Calculated properties

According to PET-MAD-S 1.6 (machine-learned potential), AgCuF6 [P312, #149] has a K_0 of 68 GPa.
According to HSE, CuTi2Sb3 [P-4m2, #115] (shear strain of +1.8% between the [100] and [001] directions) has a computed band-gap energy of 0.0 eV.